First-principles data

compound  space group  system  method  remark  result  measured
β-silver aluminate  -  -  HSE06  -  calculated bandgap 2.38 eV  band gap 2.95 eV (orthorhombic β)
CoTeS2  R-3m  -  PBEsol+DMFT  -  highest long-lived on-site d-electron moment in the paramagnetic (PM) phase 0.137 μ_B; max. instantaneous d moment 1.309 μ_B  -
infinite-layer CuCaO$_2$  -  Pd substitutional on Cu, 1 of 8 replaced  PBEsol  -  substitutional energy 0.79 eV  -
magnesium aluminum selenide MgAl$_2$Se$_4$  I-42m  P substitutional on Se, 1 of 20 replaced  HSE06  doubtful  calculated widest gap in the density of states around E$_F$ 1.760 eV  -
ZnO (zinc oxide)  Pnma  (001) facet, 5.2 Å thick film  HSE06  -  ionisation energy 6.22 eV  ZnO (P63mc): ionisation energy 7.82 eV (photothreshold)
(101)-oriented intermetallic Mg$_4$Pt$_5$Cu surface  P4/mmm  11.6 Å thick film  N12  doubtful  DOS within ~0.2 eV of E$_F$ 0.333 states/eV per atom  -
La8Ag2Al  C2/m  (110) surface, 9.8 Å film  BLYP  -  DOS within ~0.2 eV of E$_F$ 1.374 states/eV per atom  -
PtTaNbS4Se2  Cm  -  rVV10  -  mean atomic volume 20.9 Å³/atom  -
(001)-oriented orthorhombic neptunium surface  -  8.3 Å thick film  r2SCAN+SOC  doubtful: it includes the strain energy of another functional's geometry  surface energy γ 2.50 J/m2  -
hexagonal ZrO  P-62m  (10-10) surface, 7.6 Å film  PBEsol  -  surface energy γ 2.35 J/m2  -
Hg$_4$CdS$_2$Se$_3$  Imm2  neutral Hg monovacancy (site 1 of 4), 30-atom cell, chemical potentials of the pure elements  r2SCAN  -  formation energy E$_f$ 2.61 eV  -
intermetallic TaW$_2$Mo$_5$  I4/mmm  vanadium substitutional on W, 1 of 8 replaced  HSE06  -  substitutional energy -0.30 eV  -
TaHf$_2$S$_3$Se$_3$  R3  two-dimensional (2D) nanosheet, 1L  HSE06+D3(BJ)  -  DOS within ~0.2 eV of E$_F$ 0.365 states/eV per atom  -
VPt3Zn2  P4/mmm  -  MACE-MPA-0 (machine-learned potential)  -  E$_{form}$ -0.57 eV/atom  -
1T-platinum disulfide  P-3m1  Sb substitutional on S, 8.33% Sb substitution  optB86b-vdW  -  calculated energy of the lowest unoccupied state relative to the highest occupied state 0.000 eV  -
(100)-oriented intermetallic FePt$_4$Ni$_4$ surface  I4/mmm  7.8 Å thick film  r2SCAN+rVV10  -  total magnetic moment per atom 0.91 Bohr magnetons per atom  -
cesium magnesium arsenide CsMg$_4$As$_3$  P4/mmm  -  PBE0  -  calculated widest gap in the density of states around E$_F$ 2.462 eV; calculated energy of the lowest unoccupied state relative to the highest occupied state 2.462 eV  -
Ba8Au5Ag  I-4  neutral Ag-on-Au antisite (site 1 of 2), 28-atom cell, from the pure elements  OFR2  doubtful: it includes the strain energy of another functional's geometry  formation energy E$_f$ 1.06 eV  -
intermetallic Mg$_3$Zr$_4$  P6$_3$/m  Al substitutional on Mg, 1 of 12 replaced  r2SCAN  -  substitutional energy -0.64 eV  -
niobium carbide Nb$_3$C$_2$  R-3c  (0001) facet, 10.0 Å thick film  r2SCAN  -  surface energy γ 3.34 J/m2  -
intermetallic Ti$_8$Sn  I4/mmm  neutral Ti monovacancy (next to 2 Sn and 10 Ti), Ti-rich environment, 27 atoms per supercell  r2SCAN+SOC  doubtful: it includes the strain energy of another functional's geometry  formation energy E$_f$ 1.88 eV  -
intermetallic Ir$_3$Pt$_2$Pd  P-1  -  r2SCAN+rVV10  -  mean atomic volume 14.5 Å³/atom  -
inverse Heusler CoMn$_2$Ge  -  -  LDA  doubtful: it includes the strain energy of another functional's geometry  E$_{form}$ -0.13 eV/atom  -
Cd2HgS2Se  Imm2  (010) surface, 8.4 Å film  HSEsol  -  ionisation energy 6.15 eV  -
zirconium titanium nitride Zr$_5$Ti$_3$N$_8$  P2/m  neutral H interstitial, supercell of 32 atoms  r2SCAN  -  DOS within ~0.4 eV of E$_F$ 0.363 states/eV per atom  -
Bi$_4$Se$_4$ICl$_3$  Pm  -  HSE06@PBE  -  calculated bandgap 2.14 eV  -
(110)-oriented wolframite-type scandium tantalate surface  P2/c  7.3 Å thick film  HSE03  -  calculated lowest direct band-gap energy E$_{dir}$ 4.853 eV  -
(10-11)-oriented intermetallic MgCu$_6$Zn$_6$ surface  P6/mmm  7.6 Å thick film  PET-MAD-S 1.6 (machine-learned potential)  -  surface energy γ 1.41 J/m2  -
Cu$_2$SiS$_3$  Cmc2$_1$  -  PET-OMAD-S (machine-learned potential)  -  E$_{form}$ -0.49 eV/atom  -
IrSi (iridium monosilicide)  P2$_1$/c  (100) facet, 16.8 Å thick film  optPBE-vdW  -  surface energy γ 1.70 J/m2  -
Ba2RuO2Se2  C2/m  As substituting for Se, 25% As  r2SCAN  -  length of lattice vector a 12.23 angstrom; lattice parameter b 4.101 angstrom; unit cell dimension c 7.300 angstrom; ΔV$_{atom}$/V$_{atom}$ 1.718 %  -
Nb5Ni  Cmmm  (010) surface, 13.2 Å film  PET-OMat-S (machine-learned potential)  -  surface energy γ 2.30 J/m2  -